Within PBEsol, a (110) slab of Ti$_3$NbRu$_4$ [P4/mmm] (8.7 Å thick layer) is found to have a density of states within about 0.2 eV of the Fermi level of 0.714 states/eV per atom.

A (010) slab of Pt$_3$Ni$_4$ [Immm] (5.4 Å thick layer) was studied in r2SCAN, where its density of states within about 0.2 eV of the Fermi level equals 1.092 states/eV per atom, its spin polarisation near the Fermi level equals -69.54 % and its largest spin moment on one atom equals 1.104 μB.

The (110) surface of Zr2NbBi [P4/mmm] (7.8 Å film) was studied in r2SCAN, where its density of states within about 0.2 eV of the Fermi level equals 1.067 states/eV per atom.

The (10-10) surface of UPdSn [P63/mmc] (17.0 Å film) was studied in r2SCAN, where its density of states within about 0.2 eV of the Fermi level equals 0.779 states/eV per atom, its spin polarisation near the Fermi level equals 43.70 % and its largest spin moment on one atom equals 2.499 μB.

Within r2SCAN+SOC, a (001) slab of Y$_2$CuTe [Cmcm] (8.7 Å thick layer) is found to have a density of states within about 0.2 eV of the Fermi level of 0.735 states/eV per atom.

Within MGGAC, the (110) surface of La2Ni2Au [Cmmm] (11.3 Å film) is found to have a density of states within about 0.2 eV of the Fermi level of 0.807 states/eV per atom.

A (001) slab of MoCoGe [Pnma] (6.9 Å thick layer) was studied in r2SCAN+rVV10, where its density of states within about 0.2 eV of the Fermi level equals 0.902 states/eV per atom.

Within HSE06, PdCuSn [I4/mmm] is found to have a density of states within about 0.2 eV of the Fermi level of 0.296 states/eV per atom.